crystal & case & method & remark & result \\
\hline
otherwise clean Si(001)-2×1 with an in-plane strain of +1.5% & reaction H* + H* → H2(g) (recombinative desorption) at the two atoms of one dimer (Si-H and Si-H), surface supercell of 2.44 nm² & r²SCAN+rVV10 & - & R(H-H) in the transition-state geometry, new bond 0.98 Å; R(Si-H) in the transition-state geometry, shorter of the two bonds broken 1.67 Å; TS bond length of the longer of the two Si–H bonds that are cleaved 2.04 Å; lower bound on the TS imaginary frequency 873 cm⁻¹ \\
H-terminated GaN(0001)-(2×2) with N adatoms & reaction H(g) + H* → H2(g) (abstraction by a radical) at a surface N adatom, surface supercell of 1.05 nm² & r²SCAN+rVV10 & - & R(H-H) in the transition-state geometry, new bond 0.84 Å; TS bond length of the N–H bond that is cleaved 1.41 Å; lower bound on the TS imaginary frequency 779 cm⁻¹ \\
otherwise hydrogen-terminated Ge(001) 2x1 surface & reaction SiH2* → Si* + H2(g) (elimination from an adsorbed fragment; the group's H leaves with one of its own H atoms) bridging neighbouring atoms of two dimers in one row (Ge and Ge), surface supercell of 2.56 nm² & r²SCAN+rVV10 & - & R(H-H) in the transition-state geometry, new bond 1.06 Å; R(Si-H) in the transition-state geometry, shorter of the two bonds broken 1.59 Å; TS bond length of the longer of the two Si–H bonds that are cleaved 1.64 Å; lower bound on the TS imaginary frequency 956 cm⁻¹ \\
Si(001)-(2×1)-H surface in which the nearest equivalent top-layer site not bonded to the reaction site holds one Sn atom & reaction H* + H* → H2(g) (recombinative desorption) at the two atoms of one dimer (Si-H and Si-H), surface supercell of 2.36 nm² & r²SCAN+rVV10 & - & R(H-H) in the transition-state geometry, new bond 0.96 Å; R(Si-H) in the transition-state geometry, shorter of the two bonds broken 1.69 Å; TS bond length of the longer of the two Si–H bonds that are cleaved 2.10 Å; lower bound on the TS imaginary frequency 846 cm⁻¹ \\
InP(001) 2×2 surface under H coverage & reaction SiH4(g) + H* → SiH3* + H2(g) (exchange with a surface group; the molecule's H atom bonds to the surface group's H atom, and the rest of the molecule stays on the surface) at a surface P atom, one hydrogen bonded to each dimer, in-plane cell area 1.39 nm² & r²SCAN+rVV10 & - & R(H-H) in the transition-state geometry, new bond 0.92 Å; TS bond length of the Si–H bond that is cleaved 1.84 Å; TS bond length of the P–H bond that is cleaved 1.86 Å; lower bound on the TS imaginary frequency 503 cm⁻¹ \\
Si$_{0.75}$Ge$_{0.25}$(001) 2×1 surface under H coverage & reaction H* + H* → H2(g) (recombinative desorption) at neighbouring atoms of two dimers in one row (Si-H and Si-H), surface supercell of 2.41 nm² & r²SCAN+rVV10 & one random arrangement of the alloy & R(H-H) in the transition-state geometry, new bond 0.80 Å; R(Si-H) in the transition-state geometry, shorter of the two bonds broken 2.29 Å; TS bond length of the longer of the two Si–H bonds that are cleaved 2.29 Å; lower bound on the TS imaginary frequency 325 cm⁻¹ \\